Computed values

Formula	Space group	System	Functional	Result
Ag2SrBaS2F2	P4mm	CB electrons	HSE06 + SOC	thermoelectric power at 600 K and a carrier density of 1e+18 cm⁻³ -464 μV/K; thermoelectric power at 600 K and a carrier density of 1e+19 cm⁻³ -270 μV/K; thermoelectric power at 600 K and a carrier density of 1e+20 cm⁻³ -106 μV/K
Y4N2Se2S	C2/m	-	DFT-r2SCAN	first moment of the normalized yttrium partial phonon density of states 169 cm^-1; first moment of the normalized nitrogen partial phonon density of states 471 cm^-1; first moment of the normalized selenium partial phonon density of states 133 cm^-1; first moment of the normalized sulfur partial phonon density of states 240 cm^-1